When a (010)-oriented Y2ScN3 surface in Immm (film thickness 7.1 Å) is calculated with MS-PBEl (remark: doubtful: it includes the strain energy of another functional's geometry), the surface energy σ is 1.00 J/m².

When a neutral Ga vacancy in Ti2Mn2Rh2GaAl in P-4m2 (32-atom cell, from the pure elements) is calculated with PET-OMat-S (machine-learned potential), the formation energy is 3.05 eV.

When a neutral Y vacancy in YCu2Ga2 in I4/mmm (25-atom cell, from the pure elements) is calculated with PET-OMat-S (machine-learned potential), the formation energy is 3.61 eV.

When the point defect Sn_Ru (site 2 of 2) in 6H-BaRuO3 (1/6 substitution) is calculated with TM (remark: doubtful: it includes the strain energy of another functional's geometry), the energy of substitution is -1.55 eV.

We ran r²SCAN on LaYRu2Pb2Si2 in P-1 and found that its mass density is 8.620 g/cc, its average nearest-neighbor distance is 2.615 angstrom, its lattice constant a is 6.262 angstrom, its b lattice parameter is 6.267 angstrom, its cell length c is 9.349 angstrom and its average distance d_avg from La to the 14 nearest atoms is 3.352 angstrom.

When a (110) film of Cs2Rh2NiS4 (about 8 Å thick (on the ordered crystal's own axes), with Se for the outermost S) is calculated with r²SCAN, the net magnetic moment μ is 0.18 μB per atom.

We ran PBEsol on Pt6CuAgZn in Fmm2 and found that its ΔEf is -0.13 eV/atom.

When InAlPSb in P3m1 is calculated with PBEsol, the wavenumber of the lowest-lying optical phonon at the Brillouin zone centre (negative if imaginary) is 46.46 1/cm.